First-principles data

Compound; Functional; Remark; Length of the newly formed Rh–N bond in the first product [Å]; Rh–N Mayer bond order in the first product (new bond); First product's Hirshfeld charge on rhodium [e]
gas-phase ligand exchange via proton transfer RhCl3 + HN(CH3)2 → Rh(N(CH3)2)Cl2 + HCl; ωB97X-D3(BJ); a ground state's spin is unsure; 1.86; 1.03; 0.41